When germanium carbide (GeC) (Cm) is calculated with DFT-PBE, the closest interatomic contact involving germanium is 1.962 Å.